r²SCAN+rVV10 predicts that the reaction Si2H6(g) → SiH3* + SiH3* (dissociative adsorption; SiH3 goes to the In adatom and SiH3 to the In rest atom) at an adatom and the nearest rest atom (bare In and bare In) on clean InN(0001) 2x2, In adatom model (lateral cell area of 1.30 nm²) (remark: this method missed its lab check on barriers; a lower path may exist; its electronic state is in doubt; the surface has already gained unpaired spins) has an activation energy from the adsorbed state of 1.06 eV and an overall reaction barrier, maximum energy rise from any state to a subsequent state of 1.06 eV.

LAK on r²SCAN geometries gives a Zn atom (neighbours O at 1.96, 1.97, 2.02 and 2.37 Å; H at 1.64 Å; nearest metal In at 2.97 Å; 1.64 Å from the defect) at interstitial H (charge -1; as H on metal; nearest metals Zn at 1.6 Å, In at 1.8 Å, Zn at 2.3 Å, Zn at 3.3 Å and In at 3.4 Å) in amorphous oxide of In and Zn in the atomic ratio 1:2 (remark: such values missed their lab check; a learned potential made the glass; usually not the lowest form at this charge; the sign means little, as η is near 1) a nuclear quadrupole coupling constant C_Q of ⁶⁷Zn of 8.5 MHz and a ηQ of 0.92.

HSE06 gives Cl occupying the oxygen site in amorphous 5:1:3 In-Ga-Zn oxide (O position, pre-defect bond distances (Å): 1.99 (Zn), 2.08 (In), 2.12 (Zn), 2.19 (In), EC − EF = 0, ref. ½Cl2 and ½O2) (remark: a learned potential made the glass; not checked against measurements; one site in one model; may include the glass's own relaxation) a formation energy in charge state +1 of 1.07 eV.

r²SCAN molecular dynamics gives one impact of a neutral 25 eV Ne atom on self-standing graphene sheet (incident along the normal, aimed at a point 0.1 Å from the highest C atom, on a line that passes 0.10 Å from C at the top and 1.36 Å from C at the top, slab at 0 K, depths below the host's highest atom, negative above it) (remark: one trajectory, not a mean) a projectile kinetic energy Ek at time 0.8 fs of 25.00 eV, a projectile kinetic energy Ek at time 5 fs of 24.63 eV, a projectile kinetic energy Ek at time 9.3 fs of 21.49 eV, a projectile kinetic energy Ek at time 14.7 fs of 7.24 eV, a projectile kinetic energy Ek at time 15.8 fs of 4.39 eV and a projectile kinetic energy Ek at time 35.3 fs of 1.66 eV.

r²SCAN on r²SCAN+rVV10 geometries gives an N atom (in C6H18N3Sn; bonded to 2 C and Sn; one of 3 alike) of the adsorbed product of the step Si-H* + Sn(NMe2)4 → Si-Sn(NMe2)3* + HNMe2 on Si0.5Ge0.5(100)(2×1) surface with one hydrogen atom bonded to each end of every dimer (coverage 0.82 × 10¹⁴ cm⁻²) (remark: one random arrangement of the alloy; the product may have lower forms) a net Bader charge of the nitrogen atom in the ground state of -1.27 e, a N Bader charge (core-hole state, incl. hole charge) of -1.19 e and an adsorbate Bader electron gain in the core-hole state (overstates charge transfer) of 0.30.

HISS predicts that the Li–Mg complex (Li_{i}–Mg_{Si}) in alpha-quartz SiO2 (P3_221) (total magnetic moment 1 μB for q = 0 and 0 μB for q = -1) (remark: such values missed their lab check) has a FWHM at 0 K of the luminescence from electron capture by a centre of charge 0 of 0.74 eV.

LAK + Landauer transport gives fcc Ir Σ5 (310)[001] symmetric tilt grain boundary with Ru segregant (sitting substitutionally on Ir positions, solute excess counted as 4.28 solute atoms per nm²) (remark: the same calculation in r2SCAN missed its lab check on pure metals' clean boundaries; may not be converged) a RA_doped − RA_clean of 0.047 fΩ m², a Sharvin-corrected specific resistance of 0.867 fΩ m², a R̄ of 63.6 % and a Landauer–Büttiker conductance per unit area of 0.7338 ×10¹⁵ S/m².

r2SCAN gives an O atom (bonded to 4 Zn; 3.13 Å from the defect) at an O vacancy (charge 0; the missing O was bonded to 1 In and 3 Zn; nearest metals Zn at 1.3 Å, Zn at 1.5 Å, Zn at 2.1 Å, In at 2.6 Å and In at 3.4 Å) in amorphous oxide of In and Zn in the atomic ratio 1:5 (remark: not checked against measurements; a learned potential made the glass; includes a lasting rearrangement of the glass; with the core hole its sign may differ) an initial-state O 1s binding energy relative to the average for oxygen in the defect-free film of 0.21 eV and a defect-induced initial-state shift in the O 1s binding energy of the same atom of 0.18 eV.

r²SCAN on HSE06 geometries gives the Si–O complex (Si_{Ga}–O_{As}) in GaAs (charge -1, spin 1/2, about Cs symmetry, nucleus: As with 4 Ga at 2.44 to 2.68 Å, 2.68 Å from the atom with the most spin, mean of 2 alike) (remark: this charge is never the stable one; the isotropic part lacks core polarization; in a test radical the isotropic part was over 25% off the all-electron value) a Fermi contact hyperfine constant of ⁷⁵As of 296 MHz and an axial component T of the As-75 hyperfine tensor (A∥ = a_iso + 2T) of 11.4 MHz.

DD-PBE0 on HSE06 geometries gives Hg substituting for Si (Hg_{Si}) in beta-Si3N4 (charge 0, spin 1, about Cs symmetry, nucleus: Hg with 4 N at 2.04 to 2.16 Å, part of the defect, 2.16 Å from the atom with the most spin) a ∫(ρ↑ − ρ↓) dV over the atom's Voronoi cell of 0.119 electrons.

PBE0-D3(BJ)//ωB97X-D3(BJ) predicts that an intermediate of the gas-phase ligand exchange Ta((CH3)3CN)(N(CH3)2)3 + SiH2Cl2 → TaH((CH3)3CN)(N(CH3)2)2 + SiHCl2N(CH3)2 (singlet, with both the old and the new bonds, off the path) (remark: not checked against measurements) has a relative enthalpy ΔH at 298 K (isolated reactants taken as zero) of -35.4 kJ/mol.

HSE06 predicts that vanadium on a lattice site in Ge (at the measured lattice, charge -1, spin 1, about Td symmetry, nucleus: Ge with 4 Ge at 2.44 to 2.45 Å, 6.19 Å from the atom with the most spin, mean of 12 alike) has a ∫(ρ↑ − ρ↓) dV over the atom's Voronoi cell of -0.005 electrons, a Ns↑ − Ns↓ in the atom's PAW sphere of -0.001 electrons and a Np↑ − Np↓ in the atom's PAW sphere of -0.002 electrons.

RPBE on r²SCAN geometries predicts that Bi-for-Zr substitution in amorphous Ni50Zr50 (mean value over the sites sampled) (remark: the same calculation in r2SCAN missed its lab check; a learned potential made the glass; only 2 sites gave a value; sites were chosen for an easy hop of the host's atom) has a Q − Q_self for the vacancy hop, with Zr as the self-diffusing atom (barrier difference less binding) of -0.11 eV.

PBEsol on HSE06 geometries gives the Zn–Ca complex (Zn_{Ga}–Ca_{Ga}) in GaN (charge -1, spin 1/2, about Cs symmetry, nucleus: Ga with 4 N at 1.94 to 1.95 Å, 3.35 Å from the atom with the most spin) (remark: the isotropic part lacks core polarization) a ⁶⁹Ga isotropic hyperfine coupling of -10.6 MHz and a ⁶⁹Ga anisotropic hyperfine parameter b (A∥ = a + 2b) of 0.45 MHz.

PBEsol on r²SCAN+rVV10 geometries predicts that a Pca2_1 Hf0.5Zr0.5O2 (111) slab in vacuum (6 cation layers) (polar axis c, Hf and Zr in alternate planes, with 1 × (OH⁻ added on the positive face and H⁺ added on the negative face), doped with 2 Gd for Hf and 1 O vacancy per 45 Å² cell, dopants in the middle layers) (remark: not checked against measurements; the doped film is only metastable) has a doping reaction energy (reactant: bixbyite Gd2O3, by-product: monoclinic HfO2) of 0.169 eV per Gd.

RPBE predicts that Sb substituting for Si at the coincidence interface of tetragonal WSi2(110) with N-terminated TiN(111) (one solute per 0.71 nm² of interface, lattice-matched at 4:9 surface cells with a 0.2° twist, mismatch strain of 1.2% and 0.4% taken up by TiN) (remark: the same calculation in r2SCAN missed its lab check; an idealized interface, with no sites tried inside the TiN; the fracture surfaces are metastable) has an effect of solute on work of separation, per solute atom, Rice-Wang (positive = cohesion-enhancing, negative = embrittling), TiN-side fracture surface carrying the solute of -0.13 eV.